Simulation summary

With DD-PBE0 on HSE06 geometries, we obtain for Cu on Mg's site in MgO (Fm-3m) (charge 0, spin 1/2, about D4h symmetry, nucleus: Mg with 6 O at 2.06 to 2.11 Å, 4.22 Å from the atom with the most spin, mean of 4 alike) (remark: the isotropic part lacks core polarization) an isotropic ²⁵Mg hyperfine coupling a of -0.38 MHz and an axial ²⁵Mg hyperfine coupling b (A∥ = a + 2b) of -0.11 MHz.